Crystal; Symmetry; Case; Functional; Mean electron effective mass [m_e]
Bi2 Mn1 Te4; No. 166; 2D slab, 2 layers; PBE+D3(BJ); 0.65
Ga1 S3 Sb3 Se1 Te2; No. 8; -; r²SCAN+D3(BJ); 0.30
Ga1 In3 Se2 Te2; No. 5; -; DFT-r2SCAN; 0.51
Cd2 Mg1 O1 S3 Zn1; No. 6; -; DFT-PBE; 0.18